Calculated properties

[hybrid DFT (HSE06)] Tl2InSbBr6 in R3, No. 146: theoretical band-gap energy = 2.33 eV